{"compound": "SrPdAl6", "space_group": "P4/mmm, no. 123", "system": "(102) facet", "method": "r2SCAN", "E_surf [J m⁻²]": 1.1}